When Na₂ThSb₂ in P-3m1 is calculated with r²SCAN+rVV10 (remark: without LO-TO splitting), the top zone-centre optical mode is 181 cm-1.
When Na₃Al(PO₄)₂ in P-4c2 is calculated with r²SCAN+rVV10, the static dielectric constant is 5.1.
We ran DFT-r2SCAN on LiBO₂ (lithium metaborate) in I-42d and found that its maximum electromechanical coupling coefficient k_t² is 1.0 %, its piezoelectric charge coefficient d_33 along the direction of its maximum is 2.3 pC/N, its highest longitudinal piezoelectric stress constant is 0.52 C m⁻², its highest longitudinal piezoelectric g constant is 32.9 mV m/N, its piezoelectric d coefficient for hydrostatic loading is 0.0 pC/N and its maximum shear piezoelectric coefficient is 11.4 pC/N.
When GeP₂ (germanium diphosphide) in Pmc2₁ is calculated with r²SCAN+rVV10, the volume is 22.3 A^3/atom.
We ran DFT-HSE06 on SbB₃O₆ in C2 and found that its volume is 11.4 A^3/atom.
When LaEr2In3O9 in P63cm (temperature: 300, mass of: La, mass: 209.0) is calculated with Boltzmann equation in PET-OMat, on a structure that the potential relaxed and DFT didn't, with La's mass set to 209, the orientationally averaged κ_ph at T = 300 K from the BTE with a machine-learned force field and an artificial mass for one element is 6.60 W m⁻¹ K⁻¹, the κ_L along the highest-κ_L direction with one element's mass modified (BTE, MLIP, 300 K) is 7.45 W m⁻¹ K⁻¹, the phonon thermal conductivity κ_ph in the lowest-κ direction at 300 K, from the Boltzmann equation with an ML potential and a modified mass for one element is 6.18 W m⁻¹ K⁻¹, the κ_lat anisotropy (max/min) at 300 K from the phonon BTE using an ML potential, with mass substitution on one element is 1.21, the mean lattice thermal conductivity κ_l at 300 K from Boltzmann transport using an ML potential, with all elements monoisotopic and one assigned a different mass is 6.67 W m⁻¹ K⁻¹ and the mean frequency-normalised phonon broadening at 300 K from Boltzmann transport using an ML force field with one element's atomic mass artificially changed is 2.5 %.
We ran DFT-r2SCAN on ScFeCoSn in F-43m and found that its maximum on-site magnetic moment is 2.32 Bohr magnetons, its saturation magnetization is 0.00 T, its abs((N_↑ − N_↓)/(N_↑ + N_↓)) at E_F is 0.0 % and its energy gain of the FM state over the most stable alternative spin configuration is -50 meV per magnetic atom.
When NaSbSe₂ in C2/c is calculated with DFT-HSE06, the computed band-gap energy is 1.18 eV. When NaSbSe2 (Fm-3m) is measured, the band gap is 1.3 eV (298 K, approximate).
When LiPd in R-3m is calculated with DFT-r2SCAN, the phonon-limited resistivity at 300 K along the most conductive direction (r2SCAN) is 2.30 μΩ-cm, the resistivity ratio of the least conductive to the most conductive direction at the r2SCAN level is 4.45, the phonon-limited resistivity at 77 K from the Ziman formula (r2SCAN) is 0.49 μΩ-cm, the phonon-limited temperature coefficient of resistivity α (r2SCAN, 300 K) is 0.37 % per K, the r2SCAN Drude scattering time τ at 300 K is 40.7 fs and the plasma energy ħω_p (r2SCAN) is 6.22 eV.
We ran DFT-HSE06 on SrCaZnBiAs in Cmc21 and found that its computed minimum direct band gap is 0.54 eV, its theoretical density is 5.53 g/cm3 and its ΔE vs. competing phases is 16 meV/atom.
We ran DFT-r2SCAN on BaSrB₄C₄ in I422 and found that its volume is 12.7 A^3/atom.
We ran PBEsol, for the best-conducting or the mean polarisation on Li₂PtSn in F-43m (wavelength: 633, thickness: 10) (remark: above a zero of ε1 at 2.70 eV that is too damped to count) and found that its energy ħω_pl of the lowest plasma resonance (highest-conductivity or mean polarisation) is 12.77 eV.